Calculations on the gas-phase protolysis Ru(CH2CHCH2)2(cod) + N2H4 → Ru(CH2CHCH2)(NH2NH)(cod) + CH3CHCH2 (cod: 1,5-cyclooctadiene) with r²SCAN-D4//ωB97X-D3(BJ) (remark: the same calculation in ωB97M-V missed its lab check on activation energies; a far lower saddle may exist) yield an activation enthalpy at 298 K (from separated reactants, singlet path) of 61.2 kJ/mol.
Calculations on the Co-decorated (0001) Σ7 twist GB in HCP Ru (substituting for Ru, 0.75 solute atoms per nm²) with DFT (r2SCAN) (remark: the functionals differ on the solute's moment) yield a magnetic moment of the Co solute of 1.78 μB.
With DFT (r2SCAN), we obtain for the Au–S complex (AuSi–SSi) in Si (net spin 2 μB at charge +1 and 1 μB at charge 0) (remark: the spin is unsure; such values missed their lab check) an emission width at 0 K (hole capture at charge 0) of 0.11 eV.
Calculations on WBr₅ on Si-terminated tetragonal WSi₂(112) with 7.2 preadsorbed H atoms per nm² (1.24 nm² cell) with rev-vdW-DF2 (remark: this method missed its lab check on clean surfaces; the layer rearranges into a higher form than its reference, and a lower one may exist) yield an adsorption energy (negative if bound) of -1.87 eV and a change in adsorption energy from the clean surface (positive if weaker) of 1.55 eV.
With DFT (r2SCAN), we obtain for a Ga atom (bonded to 4 O; to 5 O without the defect; 3.88 Å from the defect) at an O vacancy (charge 0; the missing O was bonded to 1 In and 2 Ga; nearest metals Ga at 1.3 Å, Ga at 1.4 Å, In at 2.6 Å, Ga at 3.3 Å and In at 3.7 Å) in a-InGaO (In:Ga = 1:5) (remark: not checked against measurements; a learned potential made the glass; with the core hole its sign may differ) an initial-state Ga 1s binding-energy shift (relative to its element's mean in the defect-free film) of 0.29 eV and an initial-state Ga 1s binding-energy shift (relative to the same atom without the defect) of 0.30 eV.
Calculations on a surface Ti atom (bonded to 5 O, and to O of the adsorbate; 1.3 Å below the adsorbate-free surface's top heavy atom) beside reacted MoO2Cl2 (split into ClMoO2 (on O and Ti) and Cl (on Ti)) on bare rutile-phase TiO₂ (110) substrate (coverage 0.87 per nm²) with r²SCAN ΔSCF on r²SCAN+rVV10 geometries (remark: its lab check passed, but had no case like this; other products may be lower; less sure for a transition metal in a compound) yield a core-level Ti 2p3/2 binding-energy shift (relative to the substrate's own line) of 0.33 eV, an initial-state part of the Ti 2p3/2 shift (relative to the substrate's own line) of 0.31 eV and a final-state (screening) part of the Ti 2p3/2 shift (relative to the substrate's own line) of 0.02 eV.
With hybrid DFT (HSE06), we obtain for the Al–Ge complex (AlZr–GeZr) in baddeleyite (ZrO₂) (charge 0, spin 1/2, about C1 symmetry, nucleus: Al with 6 O at 1.88 to 2.01 Å, part of the defect, 1.93 Å from the atom with the most spin) (remark: a lower, rearranged state exists; the isotropic part lacks core polarization) a principal ²⁷Al hyperfine value (smallest in size) of -19.3 MHz, a principal ²⁷Al hyperfine value (middle in size) of -22.6 MHz and a principal ²⁷Al hyperfine value (largest in size) of -22.8 MHz.
Calculations on the reaction H* + H* → H2(g) (recombinative desorption) at two bonded surface atoms (Ga-H and Sb-H) on otherwise clean GaSb(110) (1.58 nm² cell) with transition-state theory on rev-vdW-DF2//r²SCAN+rVV10 (remark: r2SCAN+rVV10 missed its lab check on barriers) yield a log10 of the rate constant of crossing the barrier in s⁻¹ (400 °C) of 5.7, a log10 of the rate constant of crossing the barrier in s⁻¹ (550 °C) of 7.0 and a log10 of the rate constant of crossing the barrier in s⁻¹ (700 °C) of 8.0.
With LAK on r²SCAN geometries, we obtain for a Ga atom (bonded to 4 O; 3.22 Å from the defect) at interstitial H (charge +1; as a hydroxyl; nearest metals Ga at 2.3 Å, In at 2.8 Å, Ga at 3.0 Å, Zn at 3.1 Å and Ga at 3.2 Å) in amorphous phase of In-Ga-Zn-O with 1:4:1 cation stoichiometry (remark: such values missed their lab check; a learned potential made the glass; includes a lasting rearrangement of the glass) a quadrupole coupling C_Q of ⁷¹Ga of 8.9 MHz.
With r²SCAN-D4/SMD//B3LYP-D4, we obtain for the aqueous cleavage of the Si-Si bond of SiH3-SiH3 (a cluster model of silicon) by OH⁻ (4 further explicit waters, etchant at 1 mol/L, associative path) (remark: this method missed its lab check) a Gibbs energy of the product complex relative to the separated reactants (25 °C) of -75.9 kJ/mol.
Calculations on the Zn–H complex (Zn_{Al}–Hᵢ) in α-Al₂O₃ [R-3c] (in its lowest form at each charge) with HSEsol (remark: the supercell may bias an open shell's anisotropy; not checked against measurements) yield a slope of the formation energy with tensile biaxial strain in the (001) plane (charge +2, Fermi level at the valence band top) of -132 meV/%, a slope of the formation energy with tensile strain under uniaxial stress along [100] (charge +2, Fermi level at the valence band top, minimum over orientations) of -65 meV/% and a slope of the formation energy with tensile strain under uniaxial stress along [100] (charge +2, Fermi level at the valence band top, maximum over orientations) of -37 meV/%.
Calculations on polar o-Hf₀.₅Zr₀.₅O₂ with 3.12% of the cations replaced by Sr and 1.56% of the O sites left vacant as compensation ((111) film at +2% biaxial strain, one quasi-random Zr16Hf15SrO63 cell, uniform polarization reversal with the polar and spacer layers swapping roles) with DFT (r2SCAN) (remark: not checked against measurements; another path to the same state is lower) yield a switching barrier of 48.4 meV per formula unit.
With r²SCAN+rVV10, we obtain for layer-doped Pca21 HfO₂ (La cation fraction 6.25%, adjacent cation planes parallel to the ab plane filled in succession, charge compensated by vacancies on 1.56% of the O sublattice) (stress-free, Hf30La2O63 cell) a mean static permittivity (at fixed strain) of 22.0, a static permittivity along the long axis a (at fixed strain) of 19.7, a static permittivity along b (at fixed strain) of 23.1 and a static permittivity along the polar axis c (at fixed strain) of 23.3.
Calculations on out-diffusion of nitrogen at the (100) face of molybdenum (1.3 N atoms/nm², from its most stable site up to 2.15 Å deep to that on the surface) with RPBE on rescaled rev-vdW-DF2 geometries (remark: the same calculation in rev-vdW-DF2 missed its lab check; run without spin, though it may be magnetic) yield an overall barrier (without zero-point energy) of 1.77 eV.
Calculations on Y on Al's site next to a vacancy of N in wurtzite AlN [P63mc] (charge -2, spin 1/2, about Cs symmetry, nucleus: Y with 4 N at 2.22 to 2.90 Å, part of the defect and with the most spin) with r²SCAN on HSE06 geometries (remark: hardly checked against measurements for such a metal; the orbital term is left out, and may be large; the isotropic part lacks core polarization) yield an isotropic ⁸⁹Y hyperfine coupling a of -27.3 MHz and an axial ⁸⁹Y hyperfine coupling b (A∥ = a + 2b) of -12.3 MHz.
Calculations on solid Os(C20H28) (C20H28 has SMILES CC(C)(C)C([c-]1cccc1)C([c-]1cccc1)C(C)(C)C) (molecular crystal, space group Pbca, 8 formula units per primitive cell, hypothetical packing copied from the Ru analogue) with r²SCAN+rVV10//rev-vdW-DF2 (remark: the same calculation in rev-vdW-DF2 missed its lab check on differences between like compounds) yield a static sublimation energy (no vibrations) of 137.3 kJ/mol and a sublimation enthalpy at 298 K (estimated as the static energy minus 2RT) of 132.3 kJ/mol.